Computed values

| Formula | Symmetry | Case | Functional | Remark | Result |
|---|---|---|---|---|---|
| AlBAs2 | R3m | - | r2SCAN | - | frequency of the lowest Γ-point optical mode (negative values denote imaginary frequencies) 96.21 1/cm |
| hexagonal I7 Se1 Ta3 | P63mc | pressure: 4 GPa | PBE+D3(BJ) | - | frequency of the lowest Γ-point optical mode (negative values denote imaginary frequencies) 28.85 1/cm |
| KBr | - | sheet | PBE | - | frequency of the lowest Γ-point optical mode (negative values denote imaginary frequencies) 33.22 1/cm |
| orthorhombic ordered AlP0.75As0.25 | Amm2 | - | PBE | - | frequency of the lowest Γ-point optical mode (negative values denote imaginary frequencies) 86.72 1/cm; orientationally averaged electronic relative permittivity ε_r,∞ 8.471; polarization-averaged long-wavelength refractive index 2.910 |
| monoclinic Hf1 O8 Sn1 Ti2 | P2 | - | PBEsol | - | frequency of the lowest Γ-point optical mode (negative values denote imaginary frequencies) 106.0 1/cm; orientationally averaged electronic relative permittivity ε_r,∞ 5.147; polarization-averaged long-wavelength refractive index 2.269 |
| trigonal lithium hexafluorostannate | P-31m | [11-20] axis strained by +1%, remaining dimensions unchanged | r2SCAN | - | frequency of the lowest Γ-point optical mode (negative values denote imaginary frequencies) 176.0 1/cm; orientationally averaged electronic relative permittivity ε_r,∞ 2.164; polarization-averaged long-wavelength refractive index 1.471 |
| PtTe2 | - | sheet, +1% biaxial strain in its plane | optB88-vdW | - | frequency of the lowest Γ-point optical mode (negative values denote imaginary frequencies) 120.9 1/cm |
| hexagonal Be3 Ga1 | P-6m2 | - | MACE-MPA-0 (machine-learned potential) | doubtful: it relaxed to a cell whose proportions differ from the given one's by over 8% | frequency of the lowest Γ-point optical mode (negative values denote imaginary frequencies) 113.3 1/cm |
| cubic Fe7 W1 | Im-3m | - | EAM (force field) | - | frequency of the lowest Γ-point optical mode (negative values denote imaginary frequencies) 119.4 1/cm |
| monoclinic ordered Sn1.5Si0.5Pb | Cm | - | PET-OMat-S (machine-learned potential) | - | frequency of the lowest Γ-point optical mode (negative values denote imaginary frequencies) 20.38 1/cm |
| Ca3BiVO7 | I4mm | - | PET-OMat-S (machine-learned potential) | - | frequency of the lowest Γ-point optical mode (negative values denote imaginary frequencies) -145.2 1/cm |
| rhombohedral cesium hexafluoroarsenate | R-3 | - | PBEsol | - | frequency of the lowest Γ-point optical mode (negative values denote imaginary frequencies) 47.33 1/cm; orientationally averaged electronic relative permittivity ε_r,∞ 2.074; polarization-averaged long-wavelength refractive index 1.440; linear birefringence (e-ray index minus o-ray index) 0.013 |
| K2HgSnBr6 | P4/mmm | - | MACE-MPA-0 (machine-learned potential) | - | frequency of the lowest Γ-point optical mode (negative values denote imaginary frequencies) -44.16 1/cm |
| rhombohedral gallium(II) sulfide | R-3m | uniaxial strain ε = -2% along [1-100] | LDA | - | frequency of the lowest Γ-point optical mode (negative values denote imaginary frequencies) 72.37 1/cm |
| tetragonal Li2 Mg1 Sn1 | P4/mmm | - | r2SCAN | - | frequency of the lowest Γ-point optical mode (negative values denote imaginary frequencies) 123.7 1/cm |
| rhombohedral ordered InP0.2As0.4Sb0.4 | R3m | - | PET-OMat-S (machine-learned potential) | - | frequency of the lowest Γ-point optical mode (negative values denote imaginary frequencies) 25.83 1/cm |
| PbSnP2 | R3m | - | PET-MAD-S 1.6+D3(BJ) (machine-learned potential) | - | frequency of the lowest Γ-point optical mode (negative values denote imaginary frequencies) 40.04 1/cm |
| tetragonal Fe1 La1 O6 Sc2 | I-42m | - | MACE-MPA-0 (machine-learned potential) | not the ground state | frequency of the lowest Γ-point optical mode (negative values denote imaginary frequencies) -238.3 1/cm |
| cubic Ag6 Cl8 Hg1 | Fm-3m | - | GFN1-xTB (tight binding) | - | frequency of the lowest Γ-point optical mode (negative values denote imaginary frequencies) 25.52 1/cm |
| cubic Au1 Ir1 Mo6 | Pm-3 | - | PET-OMAD-S (machine-learned potential) | - | frequency of the lowest Γ-point optical mode (negative values denote imaginary frequencies) 82.68 1/cm |
| hexagonal Li1 N1 Ru1 | P63mc | biaxially strained by +1.6% in the (0001) plane | PBE | - | frequency of the lowest Γ-point optical mode (negative values denote imaginary frequencies) 50.94 1/cm |
| TaSSe | P3m1 | - | PBE+D3(BJ) | - | frequency of the lowest Γ-point optical mode (negative values denote imaginary frequencies) 154.1 1/cm |
| ZrCrN2 | P-6m2 | - | PET-OMat-S (machine-learned potential) | - | frequency of the lowest Γ-point optical mode (negative values denote imaginary frequencies) 106.1 1/cm |
| TiSi2O6 | C222 | at 4 GPa | PBEsol | - | frequency of the lowest Γ-point optical mode (negative values denote imaginary frequencies) -107.0 1/cm |